dried amorphous SiO2 with 1.4 × 10¹⁴ free OH/cm² and strained, exposed surface Si, reaction Si3H8 → SiH(SiH3)2* + H* (opening one of the surface's Si-O bonds), cell footprint 1.45 nm² | r2SCAN+rVV10 (remark: not checked against measurements; one patch of a glass that a learned potential made; the slab has a lower form) | energy change of reaction from isolated reactants to adsorbed products -1.72 eV